Computed values

LuNiFeO4 in R3m, biaxial ε_∥ = +2.4%, (0001) plane
functional: PET-OMat-S (machine-learned potential)
energy relative to the unstrained cell: 10.07 meV/atom
mean in-plane stress, positive in tension: 5.223 GPa

InAl2BN4 in P3m1
functional: WC
calculated band gap: 1.2 eV

Mn3CuZn4 in Cmmm
functional: DFT-PBEsol
lattice constant a: 6.925 Å
lattice constant b: 7.694 Å
lattice constant c: 3.792 Å
density: 8.053 g/cm³
mean distance to the nearest neighbour: 2.562 Å

La2CoCuSb4 in P-4m2, biaxial ε_∥ = +1.5%, (001) plane
functional: r²SCAN+rVV10
remark: doubtful
largest spin moment on one atom: 1.707 μB